Q: What does HSE06+D3 give for a neutral sulfur vacancy defect in monoclinic Li2Pb2S3 (C2/m) (in the sulfur-rich limit)?
A: The defect formation energy is 2.91 eV.

Task: estimate the r²SCAN+rVV10 result for a neutral selenium vacancy defect in triclinic CsHg4Ga5Se12 (P1) (in the selenium-rich limit).
Answer: defect formation energy 1.46 eV

Task: estimate the DFT-r2SCAN result for a neutral aluminum vacancy defect in cubic Sr2FeAlO6 (Fm-3m) (in the aluminum-rich limit).
Answer: defect formation energy 9.65 eV

Task: estimate the DFT-r2SCAN result for a neutral oxygen vacancy defect in 3R-CuAlO2 (in the oxygen-rich limit).
Answer: defect formation energy 6.12 eV

Task: estimate the DFT-r2SCAN result for a neutral nitrogen vacancy defect in orthorhombic V3SiN (Cmcm) (in the nitrogen-rich limit).
Answer: defect formation energy 2.71 eV

Task: estimate the r²SCAN+rVV10 result for a neutral tellurium vacancy defect in rhombohedral GeSb2Te4 (R3m) (in the tellurium-rich limit).
Answer: defect formation energy 1.56 eV

Q: What does r²SCAN+rVV10 give for a neutral S vacancy in beta-GaS (P63/mmc) (S-rich)?
A: The defect formation energy is 3.21 eV.

Task: estimate the r²SCAN+U result for a neutral O vacancy in zinc-blende CoO (F-43m) (O-rich).
Answer: defect formation energy 4.54 eV

Task: estimate the DFT-r2SCAN result for a neutral oxygen vacancy defect in cubic Ba2IrO6 (Fm-3m) (in the oxygen-rich limit).
Answer: defect formation energy -0.33 eV

Task: estimate the DFT-r2SCAN result for a neutral N vacancy in La2AlN3 (C2/c) (N-rich).
Answer: defect formation energy 3.64 eV

Q: What does DFT-HSE06 give for a neutral oxygen vacancy defect in CdGeO3 ilmenite (in the oxygen-rich limit)?
A: The defect formation energy is 4.01 eV.

Q: What does r²SCAN+rVV10 give for a neutral selenium vacancy defect in tetragonal Mg2CdZnSe4 (I-42m) (in the selenium-rich limit)?
A: The defect formation energy is 3.69 eV.

Q: What does DFT-r2SCAN give for a neutral gallium vacancy defect in orthorhombic K2NaGaP2 (Ibam) (in the gallium-rich limit)?
A: The defect formation energy is 3.80 eV.

Task: estimate the DFT-r2SCAN result for a neutral nitrogen vacancy defect in tetragonal Zr4CuN2 (I4/mmm) (in the nitrogen-rich limit).
Answer: defect formation energy 4.09 eV

Task: estimate the DFT-r2SCAN result for a neutral copper vacancy defect in monoclinic Cu2ZnSiTe2S2 (C2) (in the copper-rich limit).
Answer: defect formation energy 0.22 eV

Q: What does DFT-r2SCAN give for a neutral sulfur vacancy defect in cubic K3AsS3 (P213) (in the sulfur-rich limit)?
A: The defect formation energy is 2.38 eV.

Q: What does DFT-r2SCAN give for a neutral lutetium vacancy defect in triclinic Lu4Hf3O12 (P-1) (in the lutetium-rich limit)?
A: The defect formation energy is 13.17 eV.

Task: estimate the DFT-r2SCAN result for a neutral oxygen vacancy defect in orthorhombic NiGaAlO4 (Imma) (in the oxygen-rich limit).
Answer: defect formation energy 4.80 eV

Task: estimate the DFT-r2SCAN result for a neutral niobium vacancy defect in trigonal Sr5Nb4O15 (P-3c1) (in the niobium-rich limit).
Answer: defect formation energy 12.75 eV

Task: estimate the DFT-r2SCAN result for a neutral O vacancy in Sr3Nb2O7 (I4/mmm) (O-rich).
Answer: defect formation energy 6.13 eV

Q: What does r²SCAN+rVV10 give for a neutral ruthenium vacancy defect in hexagonal Th5RuSb3 (P63/mcm) (in the ruthenium-rich limit)?
A: The defect formation energy is 1.54 eV.

Q: What does DFT-r2SCAN give for a neutral gallium vacancy defect in trigonal ZnGaPS (P3m1) (in the gallium-rich limit)?
A: The defect formation energy is 4.08 eV.

Q: What does DFT-r2SCAN give for a neutral selenium vacancy defect in tetragonal Dy4Se7 (P-4m2) (in the selenium-rich limit)?
A: The defect formation energy is -0.90 eV.

Task: estimate the DFT-r2SCAN result for a neutral carbon vacancy defect in cubic Nb2C (Fd-3m) (in the carbon-rich limit).
Answer: defect formation energy 2.20 eV